Computed values

ThCr2Si2-type PrCo2P2 by r²SCAN => reflectivity for light of wavelength 450 nm 37 %, reflectivity for light of wavelength 550 nm 41 %, reflectivity for light of wavelength 633 nm 43 %, reflectivity for light of wavelength 650 nm 46 %
Ho(SO4)F (Pnma, no. 62) by r²SCAN (remark: 4f levels left out) => E_above_hull 0.0 meV atom⁻¹, volumetric mass density 5.14 g/cm³